## HfZrO4 (space group Pc), Al on Hf's site next to La on Zr's site, polar orthorhombic phase, Hf and Zr in alternate (001) planes, charge -1, spin 1/2, about C1 symmetry, nucleus: La with 8 O at 2.32 to 2.75 Å, part of the defect, 2.5 Å from the atom with the most spin
DD-PBE0 on HSE06 geometries results
remark: this charge is never the stable one
net spin on the atom (in its Voronoi cell): 0.012 electrons